We ran r²SCAN on CuRh3O6 (Cmmm) and found that its heat of formation is -0.83 eV atom⁻¹.
When Cs4MnSbCl12 (P4/mmm) is calculated with r2SCAN+U+rVV10, the heat of formation is -1.68 eV atom⁻¹.
We ran r²SCAN on Nb2CoIrSn2 (Pm, no. 6) and found that its heat of formation is -0.46 eV atom⁻¹.
We ran r²SCAN on NaLiTiS3 (P21/m, no. 11) and found that its heat of formation is -1.51 eV atom⁻¹.
When Zr5NbFe4 (P4/mmm, no. 123) is calculated with r²SCAN, the heat of formation is 0.01 eV atom⁻¹.
We ran r²SCAN on Sr2IrIn3 (P63/mmc, no. 194) and found that its heat of formation is -0.50 eV atom⁻¹.
We ran r²SCAN on Ni2Pd9Cu (P4/mmm) and found that its heat of formation is -0.01 eV atom⁻¹.
We ran r2SCAN+rVV10 on Ra3SrSe4 (Cmmm, no. 65) and found that its heat of formation is -2.26 eV atom⁻¹.
We ran r2SCAN+U on Ba3Mn2PuO9 (P-3m1, no. 164) and found that its heat of formation is -2.77 eV atom⁻¹.
When CuMg2F6 (Cmce) is calculated with r2SCAN+U, the heat of formation is -3.11 eV atom⁻¹.
When La2NiPt4Sn3 (P-4m2, no. 115) is calculated with r²SCAN, the heat of formation is -0.83 eV atom⁻¹.
When K2LiMnBr5 (Cmc21, no. 36) is calculated with r2SCAN+U+rVV10, the heat of formation is -1.66 eV atom⁻¹.
When MgCoSi2 (Cmcm, no. 63) is calculated with r²SCAN, the heat of formation is -0.29 eV atom⁻¹.
When Ag9Si2O8(NO3) (P1) is calculated with r²SCAN, the heat of formation is -0.93 eV atom⁻¹.
When MnCo3Pt4 (Pmma, no. 51) is calculated with r²SCAN, the heat of formation is -0.26 eV atom⁻¹.
When AcReO4F2 (P1, no. 1) is calculated with r²SCAN, the heat of formation is -2.91 eV atom⁻¹.
When ZrMnGa2 (P4/mmm, no. 123) is calculated with r²SCAN, the heat of formation is -0.45 eV atom⁻¹.
When PrPtSb (P63mc) is calculated with r²SCAN, the heat of formation is -1.26 eV atom⁻¹.
When Nb2Se3 (P3m1) is calculated with r2SCAN+rVV10, the heat of formation is -0.95 eV atom⁻¹.
When Cs3AcBi2Se6 (C2/m, no. 12) is calculated with r2SCAN+rVV10, the heat of formation is -1.31 eV atom⁻¹.
When La7RuPt4 (Cm, no. 8) is calculated with r²SCAN, the heat of formation is -0.92 eV atom⁻¹.
When Tl2PrYSe4 (P2/m, no. 10) is calculated with r2SCAN+rVV10, the heat of formation is -1.59 eV atom⁻¹.
We ran r²SCAN on SrPtAl (Pbcm, no. 57) and found that its heat of formation is -0.93 eV atom⁻¹.
When Ba2ZnAsP (Pmmn, no. 59) is calculated with r2SCAN+rVV10, the heat of formation is -1.11 eV atom⁻¹.
When Rb2Na2PuSe4 (C2/m) is calculated with r2SCAN+rVV10, the heat of formation is -1.43 eV atom⁻¹.
When DyRu2Si2 (I4/mmm, no. 139) is calculated with r²SCAN, the heat of formation is -0.98 eV atom⁻¹.
We ran r2SCAN+rVV10 on La5Sn2P2 (Cmce, no. 64) and found that its heat of formation is -1.24 eV atom⁻¹.
When ErMnGe (Pnma, no. 62) is calculated with r²SCAN, the heat of formation is -0.71 eV atom⁻¹.
We ran r²SCAN on MgCoRhSi (F-43m, no. 216) and found that its heat of formation is -0.49 eV atom⁻¹.
When Fe3Co7 (C2/m, no. 12) is calculated with r²SCAN, the heat of formation is -0.12 eV atom⁻¹.
When TcBr3Cl (Cc, no. 9) is calculated with r2SCAN+rVV10, the heat of formation is -0.68 eV atom⁻¹.
We ran r²SCAN on ScRhGe (P-62m, no. 189) and found that its heat of formation is -1.06 eV atom⁻¹.